Computed values

At the r²SCAN level, Pb6(BAs4O16)(AsO4) (P-4) (remark: without LO-TO splitting) shows a maximum zone-center phonon frequency (no LO-TO splitting) of 988 cm⁻¹.
At the r²SCAN level, Cs2LiGaF6 (P-3m1) (remark: without LO-TO splitting) shows a maximum zone-center phonon frequency (no LO-TO splitting) of 570 cm⁻¹.
At the r²SCAN level, PtBe5 (F-43m) (remark: without LO-TO splitting) shows a maximum zone-center phonon frequency (no LO-TO splitting) of 888 cm⁻¹.
At the r2SCAN+rVV10 level, GaGeAsS (P3m1) (remark: without LO-TO splitting) shows a maximum zone-center phonon frequency (no LO-TO splitting) of 333 cm⁻¹.
According to r2SCAN+U, C4AF (Ca2FeAlO5) (Ima2) (remark: without LO-TO splitting) has a maximum zone-center phonon frequency (no LO-TO splitting) of 805 cm⁻¹.
At the r²SCAN level, Rb2CaCd2O4 (C2/m) (remark: without LO-TO splitting) shows a maximum zone-center phonon frequency (no LO-TO splitting) of 506 cm⁻¹.
According to r²SCAN, BaZn2(BO3)2 (P212121) (remark: without LO-TO splitting) has a maximum zone-center phonon frequency (no LO-TO splitting) of 1392 cm⁻¹.
At the r²SCAN level, LaNiP (P63/mmc) (remark: without LO-TO splitting) shows a maximum zone-center phonon frequency (no LO-TO splitting) of 285 cm⁻¹.
At the r2SCAN+rVV10 level, La3MnS6 (Cmc21) (remark: without LO-TO splitting) shows a maximum zone-center phonon frequency (no LO-TO splitting) of 335 cm⁻¹.
According to r2SCAN+U, MnFe2F8 (I-42m) (remark: without LO-TO splitting) has a maximum zone-center phonon frequency (no LO-TO splitting) of 569 cm⁻¹.
At the r2SCAN+rVV10 level, Ba3Sn2P4 (P21/c) (remark: without LO-TO splitting) shows a maximum zone-center phonon frequency (no LO-TO splitting) of 321 cm⁻¹.
According to r²SCAN, wurtzite-stannite Li2CdGeS4 (remark: without LO-TO splitting) has a maximum zone-center phonon frequency (no LO-TO splitting) of 415 cm⁻¹.
At the r²SCAN level, Zn4P6N12Te (I-43m) (remark: without LO-TO splitting) shows a maximum zone-center phonon frequency (no LO-TO splitting) of 1144 cm⁻¹.
At the r²SCAN level, BaY2F8 (P4/mmm) (remark: without LO-TO splitting) shows a maximum zone-center phonon frequency (no LO-TO splitting) of 460 cm⁻¹.
At the r2SCAN+U level, SrV4O8 (C2/m) (remark: has imaginary modes; without LO-TO splitting) shows a maximum zone-center phonon frequency (no LO-TO splitting) of 663 cm⁻¹.
At the r²SCAN level, ThNiSn (F-43m) (remark: without LO-TO splitting) shows a maximum zone-center phonon frequency (no LO-TO splitting) of 153 cm⁻¹.